A (11-20)-oriented film of CsReCl6 (thickness: approx. 14 Å, indexing: ordered cell, substitution: F for outermost Cl) was studied in HSE06, where its electron affinity (EA) equals 6.30 eV.